First-principles data

According to DD-PBE0 on HSE06 geometries, the F_{O}-Li_{Zn} associate in indium gallium zinc oxide (InGaZnO₄) (space group P2/m, no. 10) (Ga and Zn ordered in rows, charge +2, spin 1, on the O site with 3 In and 1 Zn at a mean 2.12 Å, about C1 symmetry, nucleus: Zn with 4 O at 1.93 to 1.99 Å, 2.55 Å from the atom with the most spin) (remark: the isotropic part lacks core polarization) has an a_iso(⁶⁷Zn) of -8.94 MHz and an axial hyperfine parameter b(⁶⁷Zn) (where A∥ = a + 2b) of 0.95 MHz.

According to DD-PBE0 on HSE06 geometries, Li on Zn's site next to a vacancy of Zn in wurtzite ZnO (space group P63mc) (charge -2, spin 1/2, about C1 symmetry, nucleus: Zn with 4 O at 1.93 to 1.99 Å, 3.48 Å from the atom with the most spin) (remark: the isotropic part lacks core polarization) has an a_iso(⁶⁷Zn) of -1.41 MHz and an axial hyperfine parameter b(⁶⁷Zn) (where A∥ = a + 2b) of 0.09 MHz.